{"formula": "Al5CuTi4", "sg": "P4/mmm", "xc": "DFT (PBEsol)", "density of states within about 0.2 eV of the Fermi level [states/eV per atom]": 0.741}
{"formula": "Ca2Pt4Si3Ta", "sg": "P-4m2", "xc": "MS2", "density of states within about 0.2 eV of the Fermi level [states/eV per atom]": 0.650}